DFT results

Q: What does r2SCAN+rVV10 give for a surface Si atom (bonded to 4 Ni and Si, and to F of the adsorbate; 0.1 Å above the adsorbate-free surface's top heavy atom; one of 3 alike) beside reacted ClF3 (split into Cl (on Si) and 3 × F (on Si)) on NiSi(010) (clean surface, Pnma indexing, b = shortest axis) (coverage 0.89 per nm²) (remark: the thin slab distorts; the surface is metastable, as it has a lower form; other products may be lower)?
A: The length of the shortest silicon–nickel bond is 2.26 Å, the largest bond length d(Si–Ni) is 2.43 Å, the d(Si–Si) is 2.48 Å and the Si–F bond length to the adsorbate is 1.60 Å.